Simulation summary

DLPNO-CCSD(T)/CBS//B3LYP-D4 plus ωB97M-V/SMD solvation run on the aqueous cleavage of the Si-C bond of Si(CH3)2(OH)-CH3 (a cluster model of a low-k organosilicate) by F⁻, 3 further explicit waters, etchant at 1 mol/L, direct path with no adduct (remark: this method missed its lab check; the change with temperature is unreliable) finished: log10 of the Eyring rate per bond in s⁻¹ (80 °C, 1 mol/L of etchant) = -14.3
HSE06 run on oxygen vacancy with incorporated nitrogen near the interface between amorphous HfO2 and the amorphous In3GaZn2O8 beneath it, 2.9 Å into the a-In3GaZn2O8 from interface 1 (remark: one site in one model) finished: net spin moment (charge state -1) = 0.00 μB, length of the N atom's shortest bond, to Ga (charge state -1) = 1.925 Å, intrinsic atomic orbital (IAO) charge of the N atom (charge state -1) = -0.94 e
ωB97M-V//ωB97X-D3(BJ) run on the gas-phase dissociation BMe2(NH3)⁺ → BMe2 + NH3⁺ (remark: not checked against measurements) finished: dissociation energy at 0 K = 6.46 eV
r²SCAN run on rhombohedral Al2 O3 (01-12) surface (R-3c), corundum lattice, 17.4 Å slab ending in O at both surfaces, bulk truncated between layers 1.35 Å apart, outermost O after structural relaxation in the 1×1 cell finished: outward displacement from the bulk site = -0.05 Å, lateral displacement from the bulk site = 0.11 Å, Bader charge = -1.64 e, shortest O-Al distance = 1.773 Å
PBEsol on rescaled r²SCAN geometries run on tetragonal As1 Nb1 (I4_1md), self-supporting film (orientation (112), thickness 1.13 nm), 10 atomic layers thick, inequivalent surfaces, Nb termination on top, current in the [1-10] direction at 300 K (remark: not checked against measurements; functionals differ widely on its moments) finished: ballistic conductance per width (Fermi level shifted by -0.2 eV) = 2.96 G₀/nm, ballistic conductance per width (Fermi level shifted by -0.1 eV) = 3.92 G₀/nm, ballistic conductance per width (Fermi level shifted by +0.1 eV) = 3.02 G₀/nm, ballistic conductance per width (Fermi level shifted by +0.2 eV) = 2.88 G₀/nm
DD-RSH-CAM run on cubic Y2O3 (Ia-3), silver-on-yttrium substitution (Ag_Y), Wyckoff 8a site, 6-fold coordinated by O, mean neighbour distance 2.28 Å (remark: less sure for a partly filled d or f shell; a charge may not be stable; the host's gap may be too wide) finished: transition level above valence band (+2/+1) = 1.78 eV, transition level below conduction band (+2/+1) = 5.30 eV, transition level above valence band (+1/0) = 1.91 eV, transition level below conduction band (+1/0) = 5.18 eV
r²SCAN+rVV10 run on SiHMe3 adsorbed on bare TiN(100), adsorbed without dissociation, 0.86/nm² finished: shortest bond from adsorbate H to surface Ti = 2.07 Å, largest change in Si-H bond length on adsorption = 0.012 Å
r²SCAN run on tetragonal Cu1 In1 Pt2 (P4/mmm) (remark: not checked against measurements) finished: share of the Fermi surface area (closed hole pockets) = 59 %, share of the Fermi surface area (open sheets) = 31 %, share of the Fermi surface area (closed electron pockets) = 10 %
LAK on r²SCAN geometries run on a-InGaZnO4 at a low density of 5.53 g/cm³, O atom (bonded to 1 In and 3 Zn at 1.92 to 2.12 Å), pristine, quenched model 3 (remark: such values missed their lab check; a learned potential made the glass; the sign means little, as η is near 1) finished: quadrupole coupling C_Q of ¹⁷O = 1.39 MHz
LAK on r²SCAN geometries run on amorphous In-Ga-Zn oxide (In:Ga:Zn = 3:2:1), In atom (bonded to 5 O; 3.81 Å from the defect) at interstitial H (charge +1; as a hydroxyl; nearest metals Zn at 2.4 Å, Ga at 2.5 Å, In at 2.6 Å, In at 2.9 Å and Ga at 3.0 Å) (remark: such values missed their lab check, which had only other elements; a learned potential made the glass) finished: quadrupole coupling C_Q of ¹¹⁵In = -174 MHz
PBE0-D3(BJ)//ωB97X-D3(BJ) run on gaseous GaMeBr, name: bromo(methyl)gallium (remark: not checked against measurements) finished: vertical ionization energy = 7.97 eV, adiabatic ionization energy = 6.88 eV, vertical electron affinity = 1.36 eV, adiabatic electron affinity = 1.87 eV, anion vertical detachment energy = 2.25 eV
r²SCAN with semicore states run on amorphous indium gallium zinc oxide with an atomic ratio of In:Ga:Zn = 1:4:1, O atom (bonded to 3 Ga at 1.85 to 1.94 Å), pristine, quenched model 1 (remark: such values missed their lab check; a learned potential made the glass) finished: quadrupole coupling C_Q of ¹⁷O = 5.08 MHz